Calculated properties

[PBEsol] V4MnAl (P4/mmm): energy of formation = -0.1 eV/atom
[r2SCAN] tetragonal intermetallic VMo7 (P4/mmm), Fe dopant on a Mo site (site 2 of 4), substitution level 1/28: substitution energy = 0.8 eV
[LDA] W4Mo (I4/m), Pb substituting for Mo, 1 in 5 (remark: doubtful: it includes the strain energy of another functional's geometry): substitution energy = 3.1 eV
[r²SCAN+rVV10] wurtzite gallium(III) phosphide (P63mc), Ti dopant on a Ga site, substitution level 1/18: substitution energy = 0.5 eV